First-principles data

Q: What does RPBE//r2SCAN+rVV10 give for the reaction Zr(hfac)3* + F* + Hhfac(g) → Zr(hfac)4* + HF(g) at a top Zr atom (originally bonded to 6 F; already out on the surface, 6.4 Å from its lattice site) on m-ZrO<sub>2</sub>(-111) fluorinated to 18.0 F per nm² (1.33 nm² cell of a rebuilt version of the surface) (remark: not checked against measurements; crowded by its periodic images; the last uptake includes an O atom's return to its site; the surface has many rebuilt forms, and lower ones may exist; the surface is metastable, as it has a lower form)?
A: The energy of reaction for ligand uptake is 1.87 eV.

Q: What does r2SCAN give for a sulfur interstitial defect (S<sub>i</sub>) in Ti<sub>2</sub>N (space group P4<sub>2</sub>/mnm, tetragonal) (S_N plus the kicked-out N atom, p_H<sub>2</sub>S = p_H<sub>2</sub> = 1 bar, competing compounds not considered) (remark: not checked against measurements; the lowest interstitial has a host atom off its site, which may take a high barrier to reach; in the undisturbed crystal it would dissolve less, bind to vacancies more strongly and perhaps move faster)?
A: The log₁₀ c<sub>eq</sub> (dissolved S atoms per host atom, T = 100 °C) is -3.1, the log₁₀ c<sub>eq</sub> (dissolved S atoms per host atom, T = 400 °C) is -2.9 and the log₁₀ c<sub>eq</sub> (dissolved S atoms per host atom, T = 800 °C) is -2.6.

Q: What does CCSD(T) with measured sublimation enthalpies and rev-vdW-DF2's formation energy of the solid give for WOCl<sub>4</sub>(g) + 5 SiH<sub>2</sub>I<sub>2</sub>(g) → WSi<sub>2</sub>(s) + 2 SiCl<sub>2</sub>(g) + SiO(g) + 10 HI(g)?
A: The enthalpy of reaction at 298 K is 6.69 eV.

Q: What does HSE06 give for the zirconium-copper pair (Zr<sub>Hf</sub>–Cu<sub>i</sub>) in m-HfO<sub>2</sub> (global-minimum configuration found for each charge state) (remark: not checked against measurements)?
A: The V<sub>rel</sub> (q = -1, E<sub>F</sub> = VBM) is 11.2 Å3, the ΔV<sub>rel</sub> (q = -1, E<sub>F</sub> = E<sub>C</sub>) is 11.2 Å3, the slope of defect formation energy vs. (001) biaxial tensile strain, charge state -1, Fermi level at VBM is -222 meV/% and the slope of defect formation energy vs. tensile strain, uniaxial stress along [100], charge -1, Fermi level at the valence band edge is -138 meV/%.

Task: estimate the HSE06 result for Os on Mg's site in MgO (space group Fm-3m) (charge +2, spin 1, about D4h symmetry, nucleus: O with 1 Os at 1.98 Å and 5 Mg at 2.17 to 2.30 Å, 1.98 Å from the atom with the most spin, mean of 2 alike).
Answer: p-projected spin magnetization within the atom's PAW sphere 0.096 electrons

Q: What does HSE06 on r2SCAN geometries give for an In atom (bonded to 6 O at 2.09 to 2.34 Å) in amorphous oxide with a metal composition of In:Ga:Zn = 3:1:1 (defect-free, melt-quenched sample 6) (remark: such values missed their lab check, which had only other elements; a learned potential made the glass; the sign means little, as η is near 1)?
A: The ¹¹⁵In nuclear quadrupole coupling constant (C_Q) is 175 MHz.

Task: estimate the LAK on r2SCAN geometries result for an O atom (bonded to 4 Zn; 2.97 Å from the defect) at interstitial H (charge +1; as a hydroxyl; nearest metals Zn at 2.5 Å, In at 2.6 Å, Zn at 2.6 Å, Zn at 2.6 Å and In at 3.0 Å) in non-crystalline In-Zn oxide of metal composition In:Zn = 1:2 (remark: such values missed their lab check; a learned potential made the glass; includes a lasting rearrangement of the glass).
Answer: ¹⁷O quadrupole coupling constant (C_Q) 1.19 MHz

Task: estimate the LAK on r2SCAN geometries result for MgZnO2 (Pmc21) with Ta on 6.25% of the Mg sites (1.3×10²¹ cm⁻³) (ordered alloy, periodic array of neutral dopants, at the undoped r2SCAN lattice, site symmetry 1, no spin-orbit coupling) (remark: the same calculation in HSE06 missed its lab check; another form is close in energy, and other methods may prefer it).
Answer: electron optical effective mass along a from the rigid bands of the pristine host at equal carrier density 0.496 m_e, rigid-band electron optical mass along [010] of the dopant-free host at the same carrier concentration 0.514 m_e and optical effective mass along the c axis (undoped host, rigid bands, same electron concentration) 0.505 m_e